compound, symmetry, functional, result, measured
Ca2As, "I4/mmm, No. 139", r²SCAN+rVV10, worst-axis resistivity scaling figure of merit ρ0 × λ 785 ×10⁻¹⁶ Ω m², -
LaPd2Sn2, "C2/m, No. 12", r2SCAN meta-GGA, electronic DOS at the Fermi energy 0.50 per eV per atom, -
EuNi2Sb2, "I4/mmm, No. 139", r2SCAN meta-GGA, average Bader volume of Eu 20.4 Å^3; average Bader volume of Ni 15.2 Å^3; average Bader volume of Sb 25.9 Å^3, -
PtC10N2H8Cl4, "P-1, No. 2", r²SCAN+rVV10, C45 -1.1 GPa; C46 -2.6 GPa; C56 2.6 GPa, -
γ-Co2SiO4, -, HSE06 hybrid DFT, max. abs. magnetic moment per Co atom (within atomic spheres) 2.64 μB; max. abs. magnetic moment per O atom (within atomic spheres) 0.11 μB, "Co2SiO4 (olivine, Pnma): ordered moment 3.86 μB (single crystal, for Co, 2.5 K, Co1 site (0,0,0), total moment, single-crystal neutron diffraction)"
MgZn2In, "P4/mmm, No. 123", r2SCAN meta-GGA, worst-axis resistivity scaling figure of merit ρ0 × λ 8.25 ×10⁻¹⁶ Ω m², -
LiCdF4, "P-1, No. 2", r2SCAN meta-GGA, mh* (12° from c) 4.6 m0; hole effective mass at 15° from the normal to the ac plane 8.5 m0; hole effective mass mh* at 9° from the (100) normal 11 m0, -
ScMg3Pt12, "P4/mmm, No. 123", r2SCAN meta-GGA, interband ε2 at 3 eV 14; interband ε2 at 5 eV 6.5, -
YFe2Ga2B, P4/mmm, r2SCAN meta-GGA, average Bader volume of Y 15.3 Å^3; average Bader volume of Fe 12.5 Å^3; average Bader volume of Ga 18.1 Å^3; average Bader volume of B 11.0 Å^3, -
Zr2CuAl3, "R-3m, No. 166", r2SCAN meta-GGA, bulk modulus B0 124 GPa, -
Nb2VFe3, "P63/mmc, No. 194", r2SCAN meta-GGA, electronic DOS at the Fermi energy 0.54 per eV per atom, -
C24H36N2O6, P-1, r²SCAN + spin-orbit coupling, valence-band spin splitting 0.00 meV; VB spin-splitting coefficient α 0.00 eV Å; CB spin splitting 0.00 meV; k-linear conduction-band spin-splitting coefficient 0.00 eV Å, -
Cs2KMnCl6, "I4/mmm, No. 139", r²SCAN+U+rVV10 shifted to the HSE06 gap, calculated absorption onset relative to the band gap 0.07 eV; threshold energy for direct absorption of 10 per micrometer 2.88 eV; direct contribution to the absorption coefficient at 589 nm 2.1 per μm; theoretical maximum power conversion efficiency of a 0.5 μm thick solar cell from direct absorption 18.5 %, -
NiPt2Zn, P4/mmm, r2SCAN meta-GGA, E_form -0.4 eV per atom, -
Ti2CrB6, "P6/mmm, No. 191", r2SCAN meta-GGA, Ti 3d electron count per atom (filled states) 2.9; occupied Ti 3d band centre relative to EF -3.30 eV; Cr 3d electron count per atom (filled states) 5.0; occupied Cr 3d band centre relative to EF -2.71 eV; B 2p electron count per atom (filled states) 2.6; occupied B 2p band centre relative to EF -5.43 eV, -
MgAg2Al2, "C2/m, No. 12", r2SCAN meta-GGA, volume per atom 17 Å3/atom, -